Calculated properties

DFT-HSE06 predicts that a C–Sc defect pair (C$_{i}$–Sc$_{Si}$) in 4H-SiC (P6$_{3}$mc, #186) (in its lowest form at each charge) (remark: not checked against measurements) has a change in formation energy at a hydrostatic volume change of -1.5% (charge +1, Fermi level at the valence band top) of 423 meV, a change in formation energy at a hydrostatic volume change of +1.5% (charge +1, Fermi level at the valence band top) of -414 meV, a change in formation energy at -2% biaxial strain in the (001) plane (charge +1, Fermi level at the valence band top) of 1547 meV, a change in formation energy at +2% biaxial strain in the (001) plane (charge +1, Fermi level at the valence band top) of -1374 meV, a change in formation energy at -1% strain under uniaxial stress along [100] in the most favourable orientation (charge +1, Fermi level at the valence band top) of 281 meV and a change in formation energy at +1% strain under uniaxial stress along [100] in the most favourable orientation (charge +1, Fermi level at the valence band top) of -306 meV. DFT-HSE06 predicts that Be on Ga's site next to Be on Ga's site in wurtzite GaN (P63mc) (in its lowest form at each charge) (remark: the pair may not be bound; not checked against measurements) has a change in formation energy at a hydrostatic volume change of -1.5% (charge -2, Fermi level at the valence band top) of -251 meV, a change in formation energy at a hydrostatic volume change of +1.5% (charge -2, Fermi level at the valence band top) of 231 meV, a change in formation energy at -2% biaxial strain in the (001) plane (charge -2, Fermi level at the valence band top) of -683 meV, a change in formation energy at +2% biaxial strain in the (001) plane (charge -2, Fermi level at the valence band top) of 279 meV, a change in formation energy at -1% strain under uniaxial stress along [100] in the most favourable orientation (charge -2, Fermi level at the valence band top) of -185 meV and a change in formation energy at +1% strain under uniaxial stress along [100] in the most favourable orientation (charge -2, Fermi level at the valence band top) of 25 meV.